First-principles data

## a-InGaZnO4 (low density, 5.53 g/cc), O atom (bonded to 2 In and 1 Zn; 3.15 Å from the defect) at an O vacancy (charge +2; the missing O was bonded to 3 In and 1 Ga; nearest metals In at 1.7 Å, Ga at 2.5 Å, In at 2.5 Å, In at 2.6 Å and Zn at 3.0 Å)
DFT-r2SCAN results
remark: not checked against measurements; a learned potential made the glass; includes a lasting rearrangement of the glass; without the cell's charged background, about 0.2 eV higher per unit of positive charge; with the core hole its sign may differ
initial-state ΔBE(O 1s) vs. the O mean in the defect-free film: -0.12 eV
ΔEB(O 1s, initial state) with respect to the same site in the defect-free cell: 0.14 eV